{"formula": "O vacancy in the vicinity of the a-In2O3/a-HfO2 interface", "case": "6.5 Å into the amorphous In2O3 from interface 1", "xc": "HSE", "remark": "one site in one model; shallow levels aren't counted; a lower structure may be missing", "stable charge across the gap of amorphous In2O3 [e]": 2}